Calculated properties

compound, space group, system, theory, remark, result, measured
Ta2TiMoO8, Imm2, -, GGA-PBE, -, magnetization M 0.26 Bohr magnetons per atom, -
RbLuSe2, R-3m, +2.25% shear strain between [11-20] and [1-100], PW91, -, E_strain 1.239 meV/atom; shear stress σs 0.605 GPa, -
Sn6Ge2SSe5Te2, Pm, -, GGA-PBEsol, -, computed Eg (direct) 0.657 eV, -
TiO2, P42/nmc, -, mBJ, -, CBM effective mass 1.05 m0, "TiO2 (anatase, I41/amd): electron mass = 1 m_e (approximate)"
AgS, F-43m, -, GGA-PBEsol, -, compression modulus 73 GPa, -
VFeBr6, -, sheet, RPBE, -, work function Φ 5.81 eV, -
LaVO3, R-3c, -, AM05, -, magnetization M 0.40 Bohr magnetons per atom, -
Mn3PtAu2Sb3, P3m1, lattice parameters set to Mn3PtNi2Sb3 values, GGA-PBE, -, magnetization M 1.44 Bohr magnetons per atom, -
Ag2InGaO4, P2/m, -, GGA-PBEsol, -, lowest Γ-point phonon frequency excluding acoustic modes (imaginary reported as negative) 70.69 1/cm, -
Ti2Te3S, -, sheet, GGA-PBEsol, doubtful, work function Φ 5.04 eV, -
NbWS4, P-6m2, -, DFT-LDA, -, volume per atom 17.6 Å3/atom, -
GeSi2O6, C222, under uniaxial strain of -1% in the [100] direction, PET-OMat-S+D3(BJ) (machine-learned potential), -, volume per atom 14.6 Å3/atom, -
PbHgSe2, P3m1, -, HSE, -, computed Eg (direct) 1.272 eV, -
PdPt2Ni, Pmmm, -, GGA-PBE, -, magnetization M 0.43 Bohr magnetons per atom, -
Pb2AlTaO6, P4/mmm, -, GGA-PBE, -, direction-averaged hole mass mh (harmonic mean) 0.471 m0, -
Al2PSb, R3m, "-3% [0001] uniaxial strain, lateral dimensions fixed", HSE06@PBE, -, computed energy band gap 1.06 eV, -